Computed values

Q: What does r²SCAN+rVV10 give for B-doped wurtzite GaN with B on 20.8% of cation sites (fully relaxed, single Ga38B10N48 SQS) (remark: this method missed its lab check)?
A: The optical permittivity perpendicular to c is 5.33 and the optical permittivity along c is 5.58.